DFT results

β-Ga2O3 (C2/m, no. 12), (H_i + C_O) complex, O site in a shell of 3 Ga, mean radius 1.91 Å, charge states +3 and +2 with net moments of 0 μB and 1 μB respectively, the +3 state being metastable | HISS (remark: it has rearranged away from the named sites; one charge is never the lowest (negative U); the host also self-traps holes; such values missed their lab check) | E_em for hole capture at q = +2 (vertical, if radiative): 0.80 eV | vertical valence-band-to-defect transition energy, initial charge +3: 4.16 eV
AlN, Au_Al, spin state with total moment 2 μB for defect charge 0 and 1 μB for defect charge -1 | HISS (remark: such values missed their lab check) | vertical PL energy, conduction band electron captured by the defect at q = 0: 3.65 eV | vertical excitation energy from the defect level to the CBM, initial charge state -1: 4.83 eV | E_em for hole capture at q = -1 (vertical, if radiative): 1.79 eV | vertical valence-band-to-defect transition energy, initial charge 0: 2.97 eV
GaN, (V_N + S_N) complex, spin state with total moment 1 μB for defect charge +1 and 0 μB for defect charge 0 | HISS (remark: such values missed their lab check) | vertical PL energy, conduction band electron captured by the defect at q = +1: 0.28 eV | vertical excitation energy from the defect level to the CBM, initial charge state 0: 1.90 eV | E_em for hole capture at q = 0 (vertical, if radiative): 2.16 eV | vertical valence-band-to-defect transition energy, initial charge +1: 3.77 eV
monoclinic HfO2 (P21/c, no. 14), (Ta_Hf + Ba_Hf) complex, total spin moment of 1 μB in the 0 charge state and 0 μB in the -1 charge state, with a metastable structure in the -1 charge state | r2SCAN meta-GGA (remark: one charge is never the lowest (negative U); such energies were too low in their lab check) | vertical PL energy, conduction band electron captured by the defect at q = 0: 2.39 eV